DFT results

At the HSE06 on r2SCAN geometries level, a Zn atom (neighbours O at 1.91, 1.95 and 1.95 Å; nearest metal Zn at 2.77 Å; 3.96 Å from the defect) at an O vacancy holding one H (charge 0; as H on metal; the missing O was bonded to 4 Zn; nearest metals Zn at 1.8 Å, Zn at 1.8 Å, Zn at 2.2 Å, Zn at 2.7 Å and Zn at 3.3 Å) in amorphous Ga-Zn-O with Ga:Zn = 1:5 (remark: a learned potential made the glass; it may ionize in a larger cell; this form is never the stable one in HSE06) shows a site-projected s spin magnetisation (PAW sphere) of 0.045 electrons, an atomic p spin population (PAW sphere) of 0.052 electrons and a d-orbital spin population in the atom's PAW sphere of 0.011 electrons.
According to HSE06, a N vacancy defect next to substitutional Ti on the Si site (VN–TiSi) in beta-Si$_{3}$N$_{4}$ (charge 0, spin 1/2, on the N site with 3 Si at a mean 1.73 Å, about Cs symmetry, nucleus: Si with 3 N at 1.75 Å, 2.77 Å from the atom with the most spin) (remark: the isotropic part lacks core polarization) has a smallest-magnitude principal value of the ²⁹Si hyperfine tensor of -119 MHz, an intermediate-magnitude principal value of the ²⁹Si hyperfine tensor of -120 MHz and a ²⁹Si A-tensor eigenvalue of greatest magnitude of -150 MHz.
According to r2SCAN, substitutional P on the O site (PO) in cubic magnesium oxide (MgO) [Fm$\bar{3}$m] (in its lowest form at each charge) (remark: not checked against measurements) has a transition level ε(0/−1) measured from the VBM of 2.49 eV, a linear pressure coefficient of ε(0/-1) − E$_{VBM}$ of 24 meV/GPa and a pressure coefficient of the (0/-1) transition level relative to the conduction band, as depth below the CBM of 37 meV/GPa.
According to HSE06-D3//r2SCAN+rVV10, AsH3 adsorbed on bare bixbyite Y2O3(111) (coverage 0.52 per nm², reacted: split into AsH2 (on Y) and H (on O), 1 As-H bond opened) (remark: not checked against measurements; other products may be lower) has a reactive adsorption energy from the gas (negative if exothermic) of -2.11 eV.